Calculated properties

| formula | symmetry | system | functional | remark | result |
|---|---|---|---|---|---|
| C1 Si1 | P6₃mc | S_C at the C core of the basal-plane 90° Shockley partial dislocation, 4H polytype, Burgers vector 1/3⟨1-100⟩, line along ⟨11-20⟩, glide plane (0001), core structure: glide set, with the single-period reconstruction, one defect per 12.3 Å of line | DFT (r2SCAN) | this method missed its lab check in Si; the clean core has a lower form, which was corrected for | defect–dislocation binding energy at E_F = E_V + 0.51 eV, positive for attraction 1.01 eV; defect–dislocation binding energy at E_F = E_V + 2.07 eV, positive for attraction 3.16 eV |
| rutile TiO₂ | P4₂/mnm | Cu_Ti defect, total magnetic moment 2 μB for q = -1 and 1 μB for q = -2 | DFT (r2SCAN) | depends on the cell's size; such values missed their lab check | FWHM at 0 K of the luminescence from electron capture by a centre of charge -1 0.46 eV |
| ordered Hf₀.₅Zr₀.₅O₂ | Pc | Al_Zr-Ga_Hf pair, polar orthorhombic phase, Hf and Zr in alternate (001) planes, charge -1, spin 1/2, about C1 symmetry, nucleus: O with 1 Al at 1.98 Å, 1 Zr at 2.02 Å and 1 Hf at 2.10 Å, 2.52 Å from the atom with the most spin | hybrid DFT (HSE06) | this charge is never the stable one | p contribution to the site's PAW-sphere spin magnetisation 0.046 electrons |
| CH₃CH(CH₃)OH(ads) → CH₃CH(CH₂)OH(ads) + H(ads) on acetylacetonate-covered Ru(0001) (2.5 ligands/nm²) | - | 1.59 nm² cell, acac: acetylacetonate | optB88-vdW//rev-vdW-DF2 | the same calculation in rev-vdW-DF2 missed its lab check on clean surfaces' barriers | activation energy from the adsorbed reactant 0.98 eV |
| hexagonal BN | - | C_B-C_N pair, at the measured lattice, charge -1, C2v symmetry, atom: the other of the defect's two C, with 1 C and 2 B as neighbours | DFT (r2SCAN) | - | highest local vibrational mode (LVM) frequency with only this atom allowed to move 1173 1/cm; single-atom vibrational frequency along the axis of intermediate stiffness with all other atoms frozen 1161 1/cm; Einstein wavenumber along the softest principal axis (all other atoms fixed) 410 1/cm |
| non-crystalline In-Ga oxide of metal composition In:Ga = 2:1 | - | O atom (bonded to 3 In; 3.89 Å from the defect) at interstitial H (charge -1; as H on metal; nearest metals In at 1.8 Å, In at 2.0 Å, In at 2.1 Å, Ga at 3.2 Å and In at 3.5 Å) | DFT (r2SCAN) | such values missed their lab check; a learned potential made the glass; usually not the lowest form at this charge | ¹⁷O QCC (C_Q) 4.99 MHz; electric field gradient asymmetry parameter 0.51 |
| N on O's site in amorphous Ga-Zn oxide (Ga:Zn = 1:2) | - | charge 0, with N bonded to Zn at 1.87 Å, Ga at 1.90 Å, Zn at 2.02 Å, Zn at 2.05 Å | DFT (r2SCAN) | a learned potential made the glass | Bader charge on that N atom -1.29 e |
| interstitial hydrogen close to the interface between Al₂O₃ and In₀.₅Ga₀.₅As(110) | - | 8.0 Å into the In0.5Ga0.5As from interface 2, the lower (110) face of In0.5Ga0.5As against Al2O3, bonded to 1 As at charge +1, bonded to 1 Ga at charge -1 | TASK | one site in one model; its depth differs with its charge; the same calculation in HSE06 missed its lab check | Fermi level position above the In₀.₅Ga₀.₅As VBM where the stable charge state changes between +1 and -1 0.57 eV |
| (001)Si/Al₂O₃ structure | - | Al atom (bonded to 4 O at 1.82 to 2.04 Å and 1 Al at 2.78 Å; 1.6 Å from the defect's centre; 2.5 Å into the amorphous Al2O3 from the interface) at an O vacancy (charge 0; 2.8 Å into the amorphous Al2O3 from the interface) in a stack | PBEsol ΔSCF on HSE06 geometries | atoms' shifts narrowly missed their lab check; one small model of the interface; the frozen core made Al's shifts 12% off in test molecules | Al 2p XPS peak shift toward higher binding energy from the average position inside the amorphous Al₂O₃ before the defect is introduced -0.62 eV; initial-state part of ΔE_B(Al 2p) w.r.t. the mean E_B of interior sites in amorphous Al₂O₃ with the defect absent 0.17 eV; Al 2p CLS, screening part (ref. mean line inside defect-free a-Al₂O₃) -0.79 eV |
| bare TaC(100) with adsorbed ethanol | - | adsorbed without dissociation, 0.78/nm² | rev-vdW-DF2 | the same calculation in r2SCAN+rVV10 missed its lab check | binding energy to the surface (negative if bound) -0.92 eV |
| O adsorbed on clean Nb(110), coverage 19.6 nm⁻² | - | periodic surface cell, 0.92 nm² in area | r2SCAN+rVV10 | a rebuilt layer, which a real surface needn't reach; this method missed its lab check on level shifts | vacuum level relative to the Fermi level 4.48 eV; Δφ vs. the unmodified surface -0.21 eV |
| non-crystalline In–Ga–Zn oxide with [In]:[Ga]:[Zn] = 2:3:1 | - | O atom (bonded to 2 In and 2 Ga; to 2 In, 1 Ga and 1 Zn without the defect; 2.57 Å from the defect) at interstitial H (charge -1; as H on metal; nearest metals In at 1.8 Å, Zn at 1.9 Å, Ga at 2.3 Å, In at 2.6 Å and In at 3.5 Å) | LAK on r2SCAN geometries | such values missed their lab check; a learned potential made the glass; usually not the lowest form at this charge; includes a lasting rearrangement of the glass | ¹⁷O QCC (C_Q) -2.29 MHz |
| non-crystalline Ga-Zn oxide of metal composition Ga:Zn = 2:1 | - | O atom (bonded to 1 Ga and 2 Zn; to 2 Ga and 1 Zn without the defect; 3.95 Å from the defect) at an O vacancy (charge +2; the missing O was bonded to 3 Ga; nearest metals Ga at 1.7 Å, Ga at 1.9 Å, Ga at 2.5 Å, Ga at 3.3 Å and Zn at 3.3 Å) | DFT (r2SCAN) | not checked against measurements; a learned potential made the glass; includes a lasting rearrangement of the glass; without the cell's charged background, about 0.2 eV higher per unit of positive charge; with the core hole its sign may differ | initial-state O 1s core-level binding energy shift relative to the O average in the defect-free film -0.43 eV; defect-induced initial-state shift in the O 1s binding energy of the same atom 0.14 eV |
| C | Fd-3m | La_C defect, q = +1 | PBEsol (partly with r2SCAN force constants) + T-matrix | not checked against measurements; from a small supercell, whose images affect the defect strongly | lowest resonant phonon-scattering frequency, sharp or broad, from the scattering phase shifts 5.1 THz |
| N3 Ta4 | I4/mmm | C interstitial migration, C kicks out N and occupies its site during migration, slowest axis ∥ [001] | PBEsol + harmonic transition-state theory on rescaled r2SCAN geometries and vibrations | not checked against measurements; a lower path may have been missed | log10 diffusivity (m²/s, T = 100 °C) -68.8; log10 diffusivity (m²/s, T = 400 °C) -40.2; log10 diffusivity (m²/s, T = 800 °C) -26.9; diffusion E_a (local Arrhenius slope, 400 °C) 4.75 eV; log₁₀ of the diffusivity prefactor in m²/s at 400 °C -4.6 |
| the reaction Rh(CH2CHCHCH2)(Cp)* → Rh(CH2CHCCH2)(Cp)* + H* on Rh(211) precovered with 7.9 NH per nm² | - | 1.78 nm² cell | harmonic transition-state theory on rev-vdW-DF2 | this method missed its lab check on clean surfaces' barriers; may be too fast, as any rise to the separated fragments isn't counted | log10 of the forward rate constant in s⁻¹ at 200 °C 6.3; log10 of the forward rate constant in s⁻¹ at 300 °C 7.3; log10 of the forward rate constant in s⁻¹ at 400 °C 8.1; log10 of the unblocked reaction probability per gas-surface encounter at 300 °C (no blocking by the layer) -2.2 |
| BiSbTe3 | P2/m | interstitial Ar, an ordered alloy, with the pure elements as reservoirs | rev-vdW-DF2 with HSE06 band edges | an unsure finite-size correction; a lower state may be missing; not converged with the cell's size; not checked against measurements | midgap formation energy 1.93 eV; stable charge state q at midgap E_F 0.00 e |
| Cu | Fm-3m | decohesion at a (100) layer of magnesium atoms substituting for copper, magnesium sheet concentration 3.92/nm², equivalent to 1 in every 4 primitive planar cells, neutral supercell, split at an interlayer distance of 1.79 Å | PBEsol on rescaled r2SCAN geometries | the same calculation in r2SCAN missed its lab check | relaxed ΔW_sep per Mg atom (bulk-to-surface E_seg, negative if embrittling) -0.76 eV; relative change in relaxed W_sep vs. the pure crystal -13.2 % |
| gas-phase reaction AlMeCl2(C2H4) → AlMeCl2 + C2H4 | - | - | a collision-limit estimate on ωB97M-V//PBE0-D3(BJ) | not checked against measurements | maximum possible log10 k∞ at 200 °C, k∞ in s⁻¹ 12.6 |
| Ge-doped AlSb (F-43m, 6.25% of Al sites substituted, 1.1×10²¹ cm⁻³) | - | periodically arranged neutral impurities, cell dimensions from r2SCAN+rVV10 for the undoped crystal, no spin-orbit interaction | TASK on r2SCAN geometries | not checked against measurements | E_c(L) − E_CBM in the undoped host 0.373 eV; height of the zone-center valley above the bottom of the conduction band in the pure host 0.956 eV |
| amorphous As2Se3 | - | reaction As-Se + HF → As-F + H-Se of one molecule with one As-Se bond, mean over 3 typical bonds | r2SCAN on r2SCAN+rVV10 geometries | barely checked against measurements; a learned potential made the glass; probably about 0.2 eV too low, to judge by coupled cluster on molecules; at some sites a higher saddle may lie on the way | energy of the activated complex relative to the free gas and the bare glass 1.13 eV; E_act with respect to the molecule's most favorable state next to the bond 1.38 eV |
| oxygen vacancy in amorphous In–Hf–O (In:Hf = 5:1) | - | averaged over sites | HSE06 (relaxed in HSE06) | a learned potential made the glass; not checked against measurements | E_a,min (single vacancy hop, q = +2) 0.51 eV |
| the reaction Ir(acac)3* → Ir(acac)2* + acac* on Ir(111) precovered with 15.5 Zn per nm² | - | 1.61 nm² cell, acac: acetylacetonate | r2SCAN+rVV10//rev-vdW-DF2 | the same calculation in rev-vdW-DF2 missed its lab check on clean surfaces' barriers; the clean surface was searched harder than the layer; it binds differently on the clean surface; the clean surface's value is doubtful | transition-state energy relative to that on the clean surface, both referenced to the gas phase 2.66 eV |
| substitutional Ni at a Si site of the coincidence interface joining Si-terminated NiSi₂(111) to O-terminated alpha-quartz SiO₂(0001) | - | antisite defect on an Si site 2.0 Å off the interface plane, 1 antisite per 0.88 nm², 7:4 surface-cell ratio, 19.1° in-plane rotation, SiO₂ under 2.4% and 2.4% strain | DFT (r2SCAN) | not checked against measurements; an idealized interface, with no sites tried inside the SiO2; the partner has distorted | bulk-to-segregation-site energy difference for the solute, substitutional in bulk NiSi₂ as reference (negative = exothermic segregation) 1.45 eV |
| non-crystalline Ga-Zn oxide of metal composition Ga:Zn = 1:1 | - | O atom (neighbours Zn at 1.89 Å (which has 3 O), Zn at 1.91 Å (3 O), Zn at 1.95 Å (4 O), Zn at 2.13 Å (4 O); 2.73 Å from the defect) at an O vacancy (charge +2; the missing O was bonded to 1 Ga and 2 Zn; nearest metals Ga at 2.3 Å, Zn at 2.4 Å, Zn at 2.9 Å, Ga at 2.9 Å and Ga at 3.1 Å) | HSE06 ΔSCF on r2SCAN geometries | not checked against measurements; a learned potential made the glass; without the cell's charged background, about 0.2 eV higher per unit of positive charge | XPS chemical shift ΔE_b of the O 1s level relative to its mean in the defect-free film 0.09 eV |
| Au2 Ca1 | Imma | J ⟂ [100] within the (010) surface plane, single crystal, Fuchs-Sondheimer-type diffuse surfaces with p = 0 | r2SCAN + a Boltzmann size-effect model | not checked against measurements; its bulk resistivity comes from a calculation that missed its lab check | 295 K resistivity of a 5 nm-thick film 24.1 micro-ohm cm; 295 K resistivity of a 10 nm-thick film 18.2 micro-ohm cm; 295 K resistivity of a 20 nm-thick film 15.1 micro-ohm cm |
| HfO₂(-111) (monoclinic, clean surface) | - | one impact of a neutral 5 eV H atom, 0 K slab, normal-incidence trajectory whose line lies 0.80 Å from O 1.2 Å under the top and 1.59 Å from Hf 1.2 Å under the top, taken at the projectile's force maximum | r2SCAN molecular dynamics | the total energy wasn't well conserved; one trajectory, not a mean | projectile kinetic energy 0.42 eV |
| shorted FeCAP made of (001)-oriented Pca21 Hf₀.₅Zr₀.₅O₂ and Hf(0001) electrodes | - | 8-cation-layer ordered-alloy film, hcp Hf coherently strained to it, single domain, atomically abrupt interfaces, cubic fluorite as the polarization reference | PBEsol on r2SCAN+rVV10 geometries | not checked against measurements; the electrode is strained by up to 5.1% | through-thickness electric field in the film (positive along P, negative against it) 3.1 MV/cm |
| non-crystalline In-Ga oxide of metal composition In:Ga = 1:5 | - | Ga atom (bonded to 4 O; to 5 O without the defect; 2.52 Å from the defect) at an O vacancy holding one H (charge +1; as H on metal; the missing O was bonded to 4 Ga; nearest metals Ga at 1.9 Å, Ga at 2.2 Å, Ga at 2.3 Å, Ga at 2.5 Å and Ga at 3.3 Å) | HSE06 on r2SCAN geometries | such values missed their lab check; a learned potential made the glass | ⁷¹Ga quadrupole coupling constant (C_Q) -19.8 MHz |
| elementary step Si₃H₈(ads) → SiH₃SiH₂SiH₂(ads) + H(ads) on CsCl-structured RuSi(110) terminated by both Ru and Si, at PF₃ precoverage of 3.1 nm⁻² | - | slab area 0.97 × 10⁻¹⁴ cm² per cell | optB88-vdW//rev-vdW-DF2 | the same calculation in rev-vdW-DF2 missed its lab check on clean surfaces' barriers | apparent activation energy relative to the gas-phase reactant -1.79 eV; transition-state energy relative to that on the clean surface, both referenced to the gas phase 1.03 eV |
| C1 N4 Si2 | Aea2 | Ag_Si defect, μ_Ag = 0 eV and μ_Si = -2.98 eV, referenced to the elements | r2SCAN with HSE06 band edges | the host itself is unstable; the chemical potentials are unsure; not converged with the cell's size; not checked against measurements | E_f(q = +2, E_F = E_VBM) 3.92 eV; E_f(q = +1, E_F = E_VBM) 4.79 eV; E_f(q = 0, E_F = E_VBM) 6.53 eV; E_f(q = -1, E_F = E_VBM) 8.01 eV; E_f(q = -2, E_F = E_VBM) 10.46 eV; midgap formation energy 4.68 eV |
| PH₃* → PH₂* + H* on the Al-terminated Ni₂Al₃(10-11) surface | - | - | harmonic transition-state theory on r2SCAN+rVV10//rev-vdW-DF2 | the same calculation in rev-vdW-DF2 missed its lab check on barriers | log10 of the forward rate constant in s⁻¹ at 200 °C 8.9; log10 of the forward rate constant in s⁻¹ at 300 °C 9.4; log10 of the forward rate constant in s⁻¹ at 400 °C 9.9; 300 °C reverse rate constant per site at unit coverages, log10(k/s⁻¹) -1.2; log10 of the reaction probability per incident gas molecule at 300 °C -0.1 |